Simulation summary

r²SCAN+D3(BJ)-ATM+SOC gives Hf12ZrAl3 (space group P4/mmm) a mean density of states in a window of roughly ±0.4 eV centred on E$_{F}$ of 0.949 states/eV per atom.